Simulation summary

protolytic elimination of C₂H₆ from Ga(C₂H₅)₂Cl + HCl to form Ga(C₂H₅)Cl₂ in the gas phase by r2SCAN-D4//ωB97X-D3(BJ) (remark: the same calculation in ωB97M-V missed its lab check on activation energies) → activation enthalpy at 298 K (from separated reactants, singlet path) 11.7 kJ/mol
the gas-phase protolysis Al(CH3O)2(CH3) + CH3OH → Al(CH3O)3 + CH4 by PW6B95-D3(BJ)//ωB97X-D3(BJ) (remark: the same calculation in ωB97M-V missed its lab check on activation energies) → activation enthalpy at 298 K (from separated reactants, singlet path) -8.6 kJ/mol
gas-phase oxidative addition Mo(CH2CHCH2)Cp(CO) + CH4 → MoH(CH2CHCH2)(CH3)Cp(CO) by ωB97M-V//ωB97X-D3(BJ) (remark: this method missed its lab check on activation energies) → activation enthalpy at 298 K (from separated reactants, singlet path) 41.8 kJ/mol
formation of IrOCl₃ and N₂ from IrCl₃ and N₂O by gas-phase O-atom transfer by ωB97M-V//ωB97X-D3(BJ) (remark: this method missed its lab check on activation energies; strong spin-orbit coupling is left out; a far lower saddle may exist) → activation enthalpy at 298 K (from separated reactants, triplet path) 49.5 kJ/mol
protolytic elimination of HCl from Ta(CH₃)₃ClI + HI to form Ta(CH₃)₃I₂ in the gas phase by PBE0-D3(BJ)//ωB97X-D3(BJ) (remark: the same calculation in ωB97M-V missed its lab check on activation energies) → activation enthalpy at 298 K (from separated reactants, singlet path) 45.1 kJ/mol
protolytic elimination of CH₄ from Sn(CH₃)₄ + CH₃CH₂OH to form Sn(CH₃CH₂O)(CH₃)₃ in the gas phase by PBE0-D3(BJ)//ωB97X-D3(BJ) (remark: the same calculation in ωB97M-V missed its lab check on activation energies) → activation enthalpy at 298 K (from separated reactants, singlet path) 123.7 kJ/mol
gas-phase abstraction Ir(EtCp)(CO)2 + H → Ir(cyclo[C(CH2CH2)CHCHCHCH])(CO)2 + H2 by PBE0-D3(BJ)//ωB97X-D3(BJ) (remark: the same calculation in ωB97M-V missed its lab check on activation energies) → activation enthalpy at 298 K (from separated reactants, doublet path) 25.2 kJ/mol
protolytic elimination of CH₄ from SiHF(CH₃)₂ + HF to form SiHF₂CH₃ in the gas phase by ωB97M-V//ωB97X-D3(BJ) (remark: this method missed its lab check on activation energies) → activation enthalpy at 298 K (from separated reactants, singlet path) 118.4 kJ/mol
protolytic elimination of HF from IrF₆ + CH₃CH₂OH to form Ir(CH₃CH₂O)F₅ in the gas phase by ωB97M-V//ωB97X-D3(BJ) (remark: this method missed its lab check on activation energies; strong spin-orbit coupling is left out) → activation enthalpy at 298 K (from separated reactants, quartet path) 66.2 kJ/mol
gas-phase silylation SiH(N(CH3)2)3 + Si2H6 → CH3N(CH3)SiH(SiH3)N(CH3)CH3 + SiH3N(CH3)2 by r2SCAN-D4//ωB97X-D3(BJ) (remark: not checked against measurements) → activation enthalpy at 298 K (from separated reactants, singlet path) 164.3 kJ/mol
protolytic elimination of HCl from WCl₅I + HI to form WCl₄I₂ in the gas phase by PBE0-D3(BJ)//ωB97X-D3(BJ) (remark: the same calculation in ωB97M-V missed its lab check on activation energies) → activation enthalpy at 298 K (from separated reactants, singlet path) 105.6 kJ/mol
bimolecular gas-phase exchange SnCl₂ + GeH₄ → SnHCl + GeH₃Cl by r2SCAN-D4//ωB97X-D3(BJ) (remark: not checked against measurements; the saddle lies below the separated products) → activation enthalpy at 298 K (from separated reactants, singlet path) 84.5 kJ/mol
bimolecular gas-phase exchange Ti(CH₃)Cl₃ + SiH₂Cl₂ → TiH(CH₃)Cl₂ + SiHCl₃ by CCSD(T)//ωB97X-D3(BJ) (remark: not checked against measurements; its basis overbinds saddles with such heavy atoms, so the barrier is probably too low) → activation enthalpy at 298 K (from separated reactants, singlet path) 118.7 kJ/mol
bimolecular gas-phase exchange TaH₃Br₂ + SiH₄ → TaH₄Br + SiH₃Br by PW6B95-D3(BJ)//ωB97X-D3(BJ) (remark: not checked against measurements; the saddle lies below the separated products) → activation enthalpy at 298 K (from separated reactants, singlet path) 53.9 kJ/mol
the gas-phase abstraction Mo(N(CH3)2)4 + CH3 → Mo(CH3NCH2)(N(CH3)2)3 + CH4 by r2SCAN-D4//ωB97X-D3(BJ) (remark: the same calculation in ωB97M-V missed its lab check on activation energies) → activation enthalpy at 298 K (from separated reactants, doublet path) -32.0 kJ/mol
Ti(CH₃)Cl₃ + CH₃CH(CH₃)OH → Ti(CH₃CH(CH₃)O)Cl₃ + CH₄ (protonolysis, gas phase) by r2SCAN-D4//ωB97X-D3(BJ) (remark: the same calculation in ωB97M-V missed its lab check on activation energies) → activation enthalpy at 298 K (from separated reactants, singlet path) 8.0 kJ/mol
protolytic elimination of H₂ from SiHFI₂ + HF to form SiF₂I₂ in the gas phase by CCSD(T)//ωB97X-D3(BJ) (remark: the same calculation in ωB97M-V missed its lab check on activation energies; its basis overbinds saddles with such heavy atoms, so the barrier is probably too low) → activation enthalpy at 298 K (from separated reactants, singlet path) 143.1 kJ/mol
gas-phase silylation Pt(MeCp)(CH3)3 + SiHCl3 → Pt(SiCl3)(MeCp)(CH3)2 + CH4 by ωB97M-V//ωB97X-D3(BJ) (remark: not checked against measurements; part of the path wasn't followed, so the barrier may be higher) → activation enthalpy at 298 K (from separated reactants, singlet path) 129.8 kJ/mol
the gas-phase protolysis Pt(NH2)2F4 + NH3 → Pt(NH2)3F3 + HF by ωB97M-V//ωB97X-D3(BJ) (remark: this method missed its lab check on activation energies; spin-contaminated; a species has a lower, rearranged form; part of the path wasn't followed, so the barrier may be higher) → activation enthalpy at 298 K (from separated reactants, singlet path) 75.8 kJ/mol
the gas-phase protolysis NiH(tmeda)Cl + H2 → NiH2(tmeda) + HCl, tmeda: tetramethylethylenediamine by PBE0-D3(BJ)//ωB97X-D3(BJ) (remark: the same calculation in ωB97M-V missed its lab check on activation energies; the saddle lies below the separated products; a ground state's spin is unsure) → activation enthalpy at 298 K (from separated reactants, singlet path) 80.0 kJ/mol
HfI₄ + HN(CH₃)₂ → Hf(N(CH₃)₂)I3 + HI (protonolysis, gas phase) by PBE0-D3(BJ)//ωB97X-D3(BJ) (remark: the same calculation in ωB97M-V missed its lab check on activation energies; the saddle lies below the separated products) → activation enthalpy at 298 K (from separated reactants, singlet path) 43.0 kJ/mol
gas-phase silylation Ni(dmap)2 + SiH2Cl2 → Ni(SiHCl2)(dmap) + Hdmap, Hdmap: 1-dimethylamino-2-propanol, dmap: 1-dimethylamino-2-propoxide by PW6B95-D3(BJ)//ωB97X-D3(BJ) (remark: not checked against measurements; the saddle lies below the separated products; spin-contaminated; part of the path wasn't followed, so the barrier may be higher) → activation enthalpy at 298 K (from separated reactants, singlet path) 67.1 kJ/mol
the gas-phase protolysis RuF5 + (CH3)2NNH2 → Ru(CH3N(CH3)NH)F4 + HF by PW6B95-D3(BJ)//ωB97X-D3(BJ) (remark: the same calculation in ωB97M-V missed its lab check on activation energies) → activation enthalpy at 298 K (from separated reactants, doublet path) -156.9 kJ/mol
IrH(CO)₃ + Si₂H₆ → IrH(SiH₃)₂(CO)₃ (gas phase, oxidative addition) by ωB97M-V//ωB97X-D3(BJ) (remark: this method missed its lab check on activation energies) → activation enthalpy at 298 K (from separated reactants, singlet path) 14.7 kJ/mol
gas-phase protolysis MoHCp(CO)3 + N2H4 → MoH(NH2NH)(CO)3 + CpH by PBE0-D3(BJ)//ωB97X-D3(BJ) (remark: the same calculation in ωB97M-V missed its lab check on activation energies; the saddle lies below the separated products) → activation enthalpy at 298 K (from separated reactants, singlet path) 113.4 kJ/mol
bimolecular gas-phase exchange MoH(O)₂F + SiH₄ → MoH₂(O)₂ + SiH₃F by r2SCAN-D4//ωB97X-D3(BJ) (remark: not checked against measurements) → activation enthalpy at 298 K (from separated reactants, singlet path) 60.1 kJ/mol
protolytic elimination of HCl from TaCl₅ + PH₃ to form Ta(PH₂)Cl₄ in the gas phase by PW6B95-D3(BJ)//ωB97X-D3(BJ) (remark: the same calculation in ωB97M-V missed its lab check on activation energies) → activation enthalpy at 298 K (from separated reactants, singlet path) 86.8 kJ/mol
the gas-phase protolysis Ti(NH2)2Cl2 + NH3 → Ti(NH2)3Cl + HCl by ωB97M-V//ωB97X-D3(BJ) (remark: this method missed its lab check on activation energies; the saddle lies below the separated products) → activation enthalpy at 298 K (from separated reactants, singlet path) 52.8 kJ/mol
protolytic elimination of HBr from BBr₃ + (CH₃)₂NNH₂ to form BBr₂NHN(CH₃)₂ in the gas phase by r2SCAN-D4//ωB97X-D3(BJ) (remark: the same calculation in ωB97M-V missed its lab check on activation energies) → activation enthalpy at 298 K (from separated reactants, singlet path) -20.4 kJ/mol
protolytic elimination of HBr from Ti(OH)Br₃ + H₂O to form Ti(OH)₂Br₂ in the gas phase by r2SCAN-D4//ωB97X-D3(BJ) (remark: the same calculation in ωB97M-V missed its lab check on activation energies) → activation enthalpy at 298 K (from separated reactants, singlet path) 21.6 kJ/mol
protolytic elimination of CH₄ from B(CH₃)₂(OCH₃) + CH₃OH to form B(CH₃)(OCH₃)₂ in the gas phase by CCSD(T)//ωB97X-D3(BJ) (remark: the same calculation in ωB97M-V missed its lab check on activation energies) → activation enthalpy at 298 K (from separated reactants, singlet path) 118.9 kJ/mol
protolytic elimination of HI from Ta(NH₂)₃I₂ + NH₃ to form Ta(NH₂)₄I in the gas phase by CCSD(T)//ωB97X-D3(BJ) (remark: the same calculation in ωB97M-V missed its lab check on activation energies; the saddle lies below the separated products; its basis overbinds saddles with such heavy atoms, so the barrier is probably too low) → activation enthalpy at 298 K (from separated reactants, singlet path) 29.1 kJ/mol